Simulation summary

At the PBEsol level, Sc₃C₂Cl in P3̄m1 shows a formation enthalpy of -1.07 eV atom⁻¹.
At the MACE-MPA-0 (machine-learned potential) level, PtIrAlAs in Pmn21 shows a formation enthalpy of -0.54 eV atom⁻¹.
According to SevenNet-l3i5 (machine-learned potential), TiTaMo₆ in P4/mmm has a formation enthalpy of -0.14 eV atom⁻¹.
At the SCAN level, Zr3W3Al2C4 in P3m1 shows a formation enthalpy of -0.45 eV atom⁻¹.
According to PBEsol, CaYAsS in P4/mmm has a formation enthalpy of -1.86 eV atom⁻¹.
According to PW91, Sc₂CrSiN₄ in P6̄m2 (remark: doubtful: it includes the strain energy of another functional's geometry) has a formation enthalpy of -0.79 eV atom⁻¹.
According to PBEsol, RuIrSi₂ in P2₁ has a formation enthalpy of -0.64 eV atom⁻¹.
According to PBE+U, Tb2MnSbO7 in Imma has a formation enthalpy of -2.95 eV atom⁻¹.
At the PBEsol level, NbVWSe₈ in Cm shows a formation enthalpy of -0.17 eV atom⁻¹.
At the PET-OMAD-S (machine-learned potential) level, BAl₅P₆ in Cm shows a formation enthalpy of -0.42 eV atom⁻¹.
According to r2SCAN, ordered Sn₀.₃₇₅Si₀.₆₂₅ in R3m has a formation enthalpy of 0.14 eV atom⁻¹.
In experiments on NiSi2 (Fm-3m), the formation enthalpy is -94.2 kJ/mol, or -0.325 eV/atom (298 K). According to r2SCAN, NiSi2 in Fm-3m has a formation enthalpy of -0.35 eV atom⁻¹.